First-principles data

We ran revTPSS on Ti2MoC [C2/m] and found that its electronic DOS in a window of about ±0.2 eV centered on the Fermi energy is 0.714 states/eV per atom and its average Fermi velocity is 3.159 10⁵ m/s.